HSE06 predicts that a (110) slab of InRu₂Y₃ (P4/mmm) (thickness t = 9.7 Å) has a density of states within about 0.2 eV of the Fermi energy of 0.591 states/eV per atom. PBEsol gives Li substituting for Cu in gamma-TiCu (P4/nmm) (5% Li) a density of states within about 0.4 eV of the Fermi energy of 0.603 states/eV per atom. r2SCAN+SOC predicts that Ga₂CuPtCa (I4̄m2) (remark: doubtful: it includes the strain energy of another functional's geometry) has a ΔHf of -0.60 eV per atom. r2SCAN gives Sn replacing vanadium in B2 RuV (1 out of 16) a ΔE_sub of 0.27 eV. HSE06 gives the (11-20) surface of CaTlSbCl6 (P312) (3.5 Å film) a calculated VBM–CBM gap of 3.27 eV. HSE06 predicts that Zr substituting for Mo in ZnMoO4 (P2/c) (1 in 4) has a calculated largest gap near EF of 3.447 eV and a calculated ε(lowest unoccupied) − ε(highest occupied) of 0.000 eV. When undoped ZnMoO4 (wolframite, P2/c) is measured, the band gap is 3.22 eV. PET-OMat-S (machine-learned potential) gives Nb2Ru2CN (Imma) an aggregate shear-wave velocity VS of 3.760 km s⁻¹ and a Debye temperature derived from elastic moduli of 540.4 K. r2SCAN gives a (112̄0) slab of VPbAsO₆ (P312) (thickness t = 7.5 Å) a calculated VBM–CBM gap of 1.98 eV. HSEsol predicts that the (100) surface of WFe2Ni (I-4m2) (3.6 Å film) has a calculated VBM–CBM gap of 0.00 eV. r2SCAN+rVV10 gives a sheet of PdCuBr6 (C2/m) (1 layer) (remark: doubtful: it includes the strain energy of another functional's geometry) a ΔHf of -0.45 eV per atom. HSE12s+SOC predicts that a (110) slab of ordered W₀.₅Mo₀.₅GeSi (P4/mmm) (thickness t = 9.2 Å) has a calculated VBM–CBM gap of 0.00 eV. PBEsol gives Cd replacing Mg in GaCu₂Y₃Mg₃ (P6̄2m) (1 out of 9) a density of states within about 0.4 eV of the Fermi energy of 0.716 states/eV per atom. PBEsol+D3(BJ) predicts that a neutral Sr vacancy (site 1 of 2) in LaSr₂NaS₄ (P2/m) (32-site supercell, all Δμ = 0 relative to the elemental phases) (remark: doubtful: it includes the strain energy of another functional's geometry) has a formation energy E_f of 7.80 eV. HSE06 gives a (010) slab of ordered In₀.₈Ga₀.₂P₀.₂As₀.₈ (Cm) (thickness t = 8.4 Å) a calculated VBM–CBM gap of 1.63 eV. r2SCAN gives a (112̄0) slab of ordered MgS₀.₅Te₀.₅ (R3m) (thickness t = 6.4 Å) an EA of 2.88 eV. HSE06 predicts that a (001) slab of MoSc₂O₆ (P4₂/mnm) (thickness t = 4.6 Å) has a surface energy per unit area of 1.64 J/m².